Computed values

Task: estimate the transition-state theory on HSE06-D3(BJ)//r2SCAN+rVV10 result for the reaction O-H* + Hf(NMe2)4 → O-Hf(NMe2)3* + HNMe2 (Hf(NMe2)4 = tetrakis(dimethylamido)hafnium) at a full inhibitor layer of bis(dimethylamino)dimethylsilane (bound by SiMe2(NMe2)2 + H* → SiC4H12N* + C2H7N; 0.7 per nm²) on methylated amorphous SiO2 (a model of SiOCH), with 2.8 Si-CH3 and 1.4 OH per nm² (1.45 nm² cell, gas at 10 Pa) (remark: not checked against measurements; one patch of a glass that a learned potential made; the slab may have a lower form; with estimated vibrations).
Answer: Arrhenius desorption energy E_des of the gaseous product, T = 250 °C 0.55 eV and 250 °C desorption rate constant of the gaseous product, as log10(k/s⁻¹) 12.5

Q: What does transition-state theory on r2SCAN+rVV10 give for the reaction Mo(cht)(CO)3 → Mo(cht)(CO)2* + CO (Mo(cht)(CO)3 = tricarbonyl(cycloheptatriene)molybdenum) at a full inhibitor layer of butanal (bound by butanal → C4H8O*; 0.9 per nm²) on non-crystalline Si3N4 with 4.3 surface NH2 and 4.3 surface NH per square nanometer (1.16 nm² cell, gas at 10 Pa) (remark: not checked against measurements; its edge-sharing tetrahedra may be unusually reactive; one patch of a glass that a learned potential made; the slab has a lower form; with estimated vibrations)?
A: The Arrhenius desorption energy E_des of the gaseous product, T = 250 °C is 0.14 eV, the log10 of the pre-exponential of the product desorption step in s⁻¹ at 250 °C is 13.6 and the 250 °C desorption rate constant of the gaseous product, as log10(k/s⁻¹) is 12.3.

Q: What does transition-state theory on optB88-vdW//r2SCAN+rVV10 give for the reaction O-H* + MoCl5 → O-MoCl4* + HCl at a full inhibitor layer of butylphosphonic acid (bound by BuPO3H2 + OH* → PC4H10O3* + H2O; 3.3 per nm²), less one molecule per cell, on amorphous HfO2 film surface with an areal OH density of 6.7/nm² (1.19 nm² cell, gas at 10 Pa) (remark: not checked against measurements; a product has no bond to the surface, and might desorb; one patch of a glass that a learned potential made; the separated products may be too high; with estimated vibrations)?
A: The Arrhenius desorption energy E_des of the gaseous product, T = 400 °C is 0.63 eV and the 400 °C desorption rate constant of the gaseous product, as log10(k/s⁻¹) is 12.0.

Task: estimate the transition-state theory on HSE06-D3(BJ)//r2SCAN+rVV10 result for the reaction OH* + BuNH2 → C4H10N* + H2O (BuNH2 = butylamine) on amorphous Al2O3 with 7.2 OH per nm² (1.11 nm² cell, gas at 10 Pa) (remark: not checked against measurements; one patch of a glass that a learned potential made; the slab has a lower form).
Answer: Arrhenius desorption energy E_des of the gaseous product, T = 250 °C 0.65 eV and 250 °C desorption rate constant of the gaseous product, as log10(k/s⁻¹) 10.2